Computed values

## Be2ZnHgS4 (P-42m), -1% biaxial strain in the (001) plane
r2SCAN results
lowest optical phonon at the zone centre (negative if imaginary): 67.82 cm⁻¹
mean electronic relative permittivity: 5.932
long-wavelength refractive index (mean over directions): 2.436
birefringence (extraordinary less ordinary index): 0.085

## ScAuAg2 (P4mm)
PBEsol results
resistivity at 300 K: 13.3 μΩ cm

## HgZnCdSe3 (Cc), -2% uniaxial strain along [010]
PBEsol results
remark: without LO-TO splitting
top optical phonon: 214 cm⁻¹

## KNaBa2Br6 (R3)
LDA results
hole mass (harmonic mean over directions): 1.074 m_e

## TaNbCr4C4N2 (Imm2)
PBEsol results
bulk modulus: 346 GPa

## CuSiO3 (Pmma), +1% biaxial strain in the (001) plane
HSE06+D3(BJ) results
remark: not the ground state
largest spin moment on one atom: 0.779 μB
energy relative to the unstrained cell: 1.347 meV/atom
mean in-plane stress, positive in tension: 1.919 GPa

## CuNbO3 (C2/m), +2.4% biaxial strain in the (001) plane
PBEsol results
remark: without LO-TO splitting
top optical phonon: 888 cm⁻¹

## PbMg2ZnSeTe3 (Amm2)
r2SCAN results
lowest optical phonon at the zone centre (negative if imaginary): 42.95 cm⁻¹

## Ta2CoAl3 (R-3m)
mBEEF results
volume: 14.2 Å³ per atom

## Cd3SnS3Se (R3m), on the lattice of Pb3SnS3Se
PBEsol results
mean distance to the nearest neighbour: 2.637 Å
mean distance from the Cd site to its 6 nearest neighbours: 2.985 Å

## Pb5SSe2Te2 (R3m)
r2SCAN+SOC results
remark: doubtful: it includes the strain energy of another functional's geometry
energy of formation: -0.49 eV per atom

## SrAg2GaSn (Imm2)
rev-vdW-DF2 results
volume: 23.4 Å³ per atom

## SrZn2In (F-43m)
vdW-DF3-opt2 results
volume: 22.9 Å³ per atom

## SrBiO3 (R-3)
PBEsol results
energy of formation: -1.88 eV per atom

## BaNbP2O8 (C2/m)
SevenNet-0 (machine-learned potential) results
lowest optical phonon at the zone centre (negative if imaginary): 34.20 cm⁻¹

## Pt5Au (P4/mmm), +2.4% biaxial strain in the (001) plane, other dimensions held
optB88-vdW results
density of states within about 0.2 eV of the Fermi level: 1.624 states/eV per atom
energy relative to the unstrained cell: 24.80 meV/atom
mean in-plane stress, positive in tension: 9.600 GPa

## CuRh3 (I4/mmm)
r2SCAN results
resistivity at 300 K: 12.2 μΩ cm

## CaCu4In (F-43m), -1.5% uniaxial strain along [001]
HSE03 results
remark: without LO-TO splitting
top optical phonon: 235 cm⁻¹

## In2Al2N3As (Pmm2)
PBEsol results
energy of formation: -0.40 eV per atom

## NbSnS2Se2 (P-3m1), -1.2% biaxial strain in the (0001) plane
rVV10 results
density of states within about 0.2 eV of the Fermi level: 0.395 states/eV per atom
energy relative to the unstrained cell: 2.969 meV/atom
mean in-plane stress, positive in tension: -1.759 GPa

## In2Al3PAs4 (I-4m2)
r2SCAN+D3(BJ) results
volume: 24.1 Å³ per atom

## TiIrZnAl (F-43m)
AK13 results
mean electron mass: 1.27 electron masses

## HfZrN2O (I4mm)
PBEsol results
shear modulus (Hill average): 40.77 GPa
Young's modulus (Hill average): 112.8 GPa
elastic constant C11: 196.9 GPa
elastic constant C12: 138.0 GPa
elastic constant C13: 129.6 GPa

## CeMg2Si2-type BaPd2As2
HSE06 results
volume: 22.4 Å³ per atom